First-principles data

At the PET-OMat-S (machine-learned potential) level, TiPd5Sb (P4/mmm) shows a formation energy of -0.55 eV per atom.